Computed values

1. Ca₂Li₂O₃ (space group R3̄m): DD-r2SCANH calculated E_g 7.57 eV
2. bismuth arsenate (BiAsO₄) (space group I4₁/a), (001) face: HSE06, with the vacuum from r2SCAN+rVV10 ionization energy I from DFT-HSE06 8.32 eV, depth of the HSE06 conduction band minimum below the vacuum level 3.91 eV